DFT results

## gas-phase dissociation MnMe → Mn + CH3
PBE0-D3(BJ)//ωB97X-D3(BJ) results
remark: not checked against measurements; a ground state's spin is unsure
BDE at 0 K: 1.54 eV